GeH$_{2}$O$_{4}$Sr [Cc] by r2SCAN+rVV10 → mean atomic volume 11.4 A^3/atom
MnO [Pbca] by r2SCAN+U → ρ$_{calc}$ 4.23 g/cc, energy relative to the most stable decomposition products 38 meV atom⁻¹; vs measured: MnO (Fm-3m): density 5.43 g/cm³ (293 K)
Pd10O9 [I-4m2] by the learned potential PET-MAD, at its own relaxed structure and not DFT's → equilibrium volume predicted by a machine-learned interatomic potential 12.41 A^3/atom, formation energy (MLIP relaxation, no DFT) -0.433 eV/atom, energy above hull after MLIP-only relaxation 120 meV atom⁻¹
KLiZnO2 [I-4m2] by DFT-HSE06 → E$_{f}$ -1.55 eV/atom
Al$_{3}$Ce$_{2}$Os [R$\bar{3}$m] by DFT-PBE → mean atomic volume 19.5 A^3/atom
SiYZn [P$\bar{6}$m2] by DFT-r2SCAN → E$_{f}$ -0.72 eV/atom
Ag$_{2}$BaSe$_{4}$Sn [I222] by DFT-PBE → net spin moment 0.00 μB/atom
Br$_{3}$H$_{4}$NSe$_{2}$ [C2] by DFT-r2SCAN → theoretical smallest direct band-gap energy E$_{g}$,dir 2.00 eV
HgO [P4$_{2}$/ncm], gap: HSE06, wavelength: 589, thickness: 500 by r2SCAN with independent particles and HSE06's gap, where absorption reaches 1 per μm → photon energy at α = 1 × 10⁴ cm⁻¹ 3.48 eV
Pt2MnGa [I4/mmm] by DFT-PBE → mean atomic volume 14.9 A^3/atom
Ar$_{4}$CsKSe [P$\bar{6}$m2] by DFT-r2SCAN → E$_{f}$ -0.41 eV/atom
SbPO4 [P21/m] by r2SCAN+rVV10 → ρ$_{calc}$ 4.46 g/cc, energy relative to the most stable decomposition products -73 meV atom⁻¹, atomization energy per atom 5.02 eV/atom; vs measured: density 4.45 g/cm³ (X-ray density)